monoclinic MnTi2Ca2O8 (space group C2/m), neutral O-site vacancy (next to 2 Ti), periodic cell with 26 atoms | PBEsol | calculated width of the largest electronic gap close to E_F: 1.247 eV | calculated E_LUMO − E_HOMO: 0.000 eV